Compound, Symmetry, Functional, Wavelength of the dip in R(λ) [nm], Reflectance at the dip [%]
MnFe2Rh, "I-4m2, No. 119", r²SCAN, 400, 56
Y4P3, R-3m, r2SCAN+rVV10, 570, 21